First-principles data

Task: estimate the r2SCAN result for the LaY₅Cu₄(120) surface [P4/m].
Answer: E_surf 1.06 J/m^2

Task: estimate the HSE06 result for VO [Pmmn].
Answer: calculated band gap Eg 3.31 eV